DFT results

formula & method & remark & electronic reaction energy [eV] & reaction free energy with each gas at 1 bar (200 °C) [eV] & reaction free energy with each gas at 1 bar (300 °C) [eV] & reaction free energy with each gas at 1 bar (400 °C) [eV] \\
\hline
the reaction Ni(CH2CHCH2)2(g) + 3 N2H4(g) → Ni(s) + 6 HCN(g) + 8 H2(g) & RPBE//rev-vdW-DF2 & this method missed its lab check, putting depositions too far uphill & 5.41 & -3.10 & -4.45 & -5.82 \\